First-principles data

Crystal & Case & Theory & Remark & min(a, b, c) [Å] & Intermediate lattice parameter [Å] & Largest lattice constant [Å] & Volume per f.u. [Å3] & Maximum atomic offset with respect to the ideal structure [Å] \\
\hline
16-formula-unit cell of α-PbO2-phase TiO2 containing 1 Sc and 1 V in place of Ti atoms & energetically preferred among sampled configurations, mechanically free, P1 structure & r2SCAN+rVV10 & not checked against measurements; the α-PbO2-type cell's phonons weren't tested & 4.544 & 4.895 & 5.513 & 30.66 & 0.22 \\
α-PbO2-type TiO2 with 1 Zn for Ti and 2 F for O in 16 formula units & lowest arrangement found, stress-free, space group C2 & r2SCAN+rVV10 & not checked against measurements; the α-PbO2-type cell's phonons weren't tested & 4.543 & 4.907 & 5.515 & 30.74 & 0.21 \\